Q: What does r2SCAN with a full core hole give for an O atom (neighbours Ga at 1.83 Å (which has 4 O), Zn at 2.03 Å (4 O), In at 2.17 Å (5 O)) in low-density amorphous InGaZnO4 (4.75 g/cm³) (non-defective cell, melt-quench realization 7, spectrum broadened by 1 eV, photon energies calibrated using the experimental ZnO peak) (remark: not checked against measurements; a learned potential made the glass)?
A: The peak cross-section of the O K-edge absorption (the only peak) is 1.10 Mb.

Task: estimate the r2SCAN with a full core hole result for an O atom (neighbours Zn at 1.92 Å (which has 4 O), Zn at 1.94 Å (4 O), In at 2.02 Å (4 O)) in amorphous InGaZnO_x (In/Ga/Zn molar ratio 1/3/6) (non-defective cell, melt-quench realization 7, spectrum broadened by 1 eV, photon energies calibrated using the experimental ZnO peak) (remark: not checked against measurements; a learned potential made the glass).
Answer: peak cross-section of the O K-edge absorption (1st of 3 peaks) 0.82 Mb, peak cross-section of the O K-edge absorption (2nd of 3 peaks) 0.89 Mb and peak cross-section of the O K-edge absorption (3rd of 3 peaks) 0.50 Mb

Q: What does r2SCAN with a full core hole give for an O atom (neighbours In at 2.04 Å (which has 5 O), In at 2.12 Å (5 O), In at 2.27 Å (6 O), Zn at 2.35 Å (5 O); 2.58 Å from the defect) at an O vacancy (charge +2; the missing O was bonded to 3 In and 1 Zn; nearest metals Zn at 2.1 Å, In at 2.4 Å, In at 2.5 Å, In at 2.6 Å and In at 3.1 Å) in non-crystalline In-Zn oxide of metal composition In:Zn = 5:1 (broadening of 1 eV, energy axis shifted so the ZnO peak matches experiment) (remark: not checked against measurements; a learned potential made the glass)?
A: The peak cross-section of the O K-edge absorption (1st of 3 peaks) is 1.08 Mb, the peak cross-section of the O K-edge absorption (2nd of 3 peaks) is 0.68 Mb and the peak cross-section of the O K-edge absorption (3rd of 3 peaks) is 0.62 Mb.

Task: estimate the LAK with a full core hole on r2SCAN geometries result for an O atom (neighbours In at 2.04 Å (which has 5 O), In at 2.10 Å (5 O), In at 2.11 Å (5 O), In at 2.44 Å (7 O)) in amorphous In-Ga-Zn oxide (In:Ga:Zn = 4:1:1) (defect-free, quenched sample 7, rearranged to a lower form, 1 eV broadening, energy scale calibrated to ZnO's measured peak) (remark: not checked against measurements; a learned potential made the glass).
Answer: peak cross-section of the O K-edge absorption (1st of 2 peaks) 1.05 Mb and peak cross-section of the O K-edge absorption (2nd of 2 peaks) 0.77 Mb

Q: What does LAK with a full core hole on r2SCAN geometries give for an O atom (neighbours Ga at 1.83 Å (which has 5 O), Ga at 1.88 Å (5 O), Zn at 1.91 Å (4 O)) in non-crystalline Ga-Zn oxide of metal composition Ga:Zn = 2:1 (non-defective cell, melt-quench realization 7, spectrum broadened by 1 eV, photon energies calibrated using the experimental ZnO peak) (remark: not checked against measurements; a learned potential made the glass)?
A: The peak cross-section of the O K-edge absorption (1st of 2 peaks) is 1.24 Mb and the peak cross-section of the O K-edge absorption (2nd of 2 peaks) is 0.57 Mb.

Task: estimate the LAK with a full core hole on r2SCAN geometries result for an O atom (neighbours In at 2.04 Å (which has 5 O), Zn at 2.07 Å (5 O), In at 2.09 Å (6 O)) in amorphous In-Zn oxide (In:Zn = 1:2) (defect-free, quenched sample 1, 1 eV broadening, energy scale calibrated to ZnO's measured peak) (remark: not checked against measurements; a learned potential made the glass).
Answer: peak cross-section of the O K-edge absorption (1st of 3 peaks) 0.76 Mb, peak cross-section of the O K-edge absorption (2nd of 3 peaks) 0.72 Mb and peak cross-section of the O K-edge absorption (3rd of 3 peaks) 0.54 Mb

Q: What does LAK with a full core hole on r2SCAN geometries give for an O atom (neighbours Ga at 1.94 Å (which has 4 O), Ga at 2.00 Å (4 O), In at 2.16 Å (6 O), In at 2.52 Å (6 O); 1.98 Å from the defect) at an O vacancy (charge 0; the missing O was bonded to 1 In and 2 Ga; nearest metals In at 1.6 Å, Ga at 1.8 Å, Ga at 2.1 Å, In at 2.9 Å and In at 3.6 Å) in amorphous InGaZnO_x (In/Ga/Zn molar ratio 2/3/1) (broadening of 1 eV, energy axis shifted so the ZnO peak matches experiment) (remark: not checked against measurements; a learned potential made the glass)?
A: The peak cross-section of the O K-edge absorption (1st of 4 peaks) is 0.98 Mb, the peak cross-section of the O K-edge absorption (2nd of 4 peaks) is 0.95 Mb, the peak cross-section of the O K-edge absorption (3rd of 4 peaks) is 0.39 Mb and the peak cross-section of the O K-edge absorption (4th of 4 peaks) is 0.42 Mb.

Task: estimate the r2SCAN with half a core hole result for an O atom (neighbours Ga at 1.85 Å (which has 4 O), In at 2.19 Å (5 O), In at 2.20 Å (6 O), In at 2.39 Å (6 O); 2.52 Å from the defect) at an O vacancy (charge +2; the missing O was bonded to 3 In; nearest metals In at 1.8 Å, In at 2.1 Å, In at 2.5 Å, In at 3.3 Å and Ga at 3.3 Å) in non-crystalline In-Ga oxide of metal composition In:Ga = 2:1 (broadening of 1 eV, energy axis shifted so the ZnO peak matches experiment) (remark: not checked against measurements; a learned potential made the glass; includes a lasting rearrangement of the glass).
Answer: peak cross-section of the O K-edge absorption (1st of 4 peaks) 1.21 Mb, peak cross-section of the O K-edge absorption (2nd of 4 peaks) 0.90 Mb, peak cross-section of the O K-edge absorption (3rd of 4 peaks) 0.81 Mb and peak cross-section of the O K-edge absorption (4th of 4 peaks) 0.41 Mb